{"compound": "Co₆GaAl₅", "space_group": "Cmmm, #65", "method": "r²SCAN", "d ln μ/d ln V of the magnetic moment μ": 4.66, "hydrostatic bulk modulus [GPa]": 175}